Q: What does optB88-vdW give for CsRbClI (space group P4mm) (-2.4% biaxial strain in the (001) plane)?
A: The E_strain is 6.662 meV atom⁻¹ and the average in-plane stress (tensile positive) is -0.978 GPa.

Task: estimate the PET-OMAD-S (machine-learned potential) result for Ba2SbI (space group P4/mmm) (+0.8% biaxial strain in the (001) plane).
Answer: E_strain 1.080 meV atom⁻¹ and average in-plane stress (tensile positive) 0.507 GPa

Q: What does GGA-PBEsol give for In3Ga2AlN6 (space group P3m1) (+1.5% shear strain between [11-20] and [1-100])?
A: The E_strain is 0.681 meV atom⁻¹ and the stress in shear is 1.101 GPa.

Task: estimate the r²SCAN result for ZrSi3O8 (space group Fmm2) (+3% biaxial strain in the (100) plane).
Answer: E_strain 15.69 meV atom⁻¹ and average in-plane stress (tensile positive) 4.327 GPa

Task: estimate the GGA-PBEsol result for Cu6InAuS4 (space group R-3) (-1.5% biaxial strain in the (10-10) plane) (remark: doubtful: the cells may differ in a second way, such as a distortion that only some of them made, so their differences needn't come from the stated change).
Answer: E_strain 0.579 meV atom⁻¹ and average in-plane stress (tensile positive) -0.451 GPa

Task: estimate the PET-OMAD-S (machine-learned potential) result for LiFe2ZnAs2 (space group Pmma) (+1% biaxial strain in the (001) plane).
Answer: E_strain 1.513 meV atom⁻¹ and average in-plane stress (tensile positive) 1.735 GPa

Task: estimate the rigid-ion Morse (force field) result for akimotoite (MgSiO3) (space group R-3) (-1% biaxial strain in the (0001) plane).
Answer: E_strain 2.852 meV atom⁻¹ and average in-plane stress (tensile positive) -5.043 GPa

Task: estimate the Tersoff (force field) result for ordered Si0.5Ge0.5 (space group Pmma) (-3% biaxial strain in the (100) plane, other dimensions held).
Answer: E_strain 27.14 meV atom⁻¹ and average in-plane stress (tensile positive) -7.265 GPa

Task: estimate the LDA result for tetragonal SiS2 (-1.5% biaxial strain in the (001) plane).
Answer: E_strain 0.642 meV atom⁻¹ and average in-plane stress (tensile positive) -0.277 GPa

Task: estimate the MACE-MPA-0 (machine-learned potential) result for Co3Pd (space group C2/m) (+0.75% biaxial strain in the (001) plane).
Answer: E_strain 1.471 meV atom⁻¹ and average in-plane stress (tensile positive) 2.528 GPa

Task: estimate the GGA-PBEsol result for SnGe2SiO8 (space group C2) (+3% biaxial strain in the (100) plane).
Answer: E_strain 2.316 meV atom⁻¹ and average in-plane stress (tensile positive) 1.087 GPa

Task: estimate the LDA result for Al2NP (space group R3m) (+2.4% biaxial strain in the (0001) plane, other dimensions held).
Answer: E_strain 12.47 meV atom⁻¹ and average in-plane stress (tensile positive) 5.730 GPa

Task: estimate the SevenNet-l3i5 (machine-learned potential) result for cubic BaTiO3 (space group Pm-3m) (-2.4% uniaxial strain along [110], other dimensions held).
Answer: E_strain 7.436 meV atom⁻¹ and axial stress under uniaxial loading (tensile positive) -7.751 GPa

Task: estimate the PET-OMat-S (machine-learned potential) result for M'-type YTaO4 (-2.4% biaxial strain in the (001) plane).
Answer: E_strain 11.03 meV atom⁻¹ and average in-plane stress (tensile positive) -6.172 GPa

Task: estimate the GGA-PBE result for a sheet of WS2 (-1% biaxial strain in its plane).
Answer: E_strain 3.271 meV atom⁻¹ and avg. in-plane σ2D (tension > 0) -1.823 N/m

Q: What does SevenNet-0+D3(BJ) (machine-learned potential) give for ordered ZnSe0.4Te0.6 (space group R3m) (+2% biaxial strain in the (10-10) plane, other dimensions held)?
A: The E_strain is 7.432 meV atom⁻¹ and the average in-plane stress (tensile positive) is 2.192 GPa.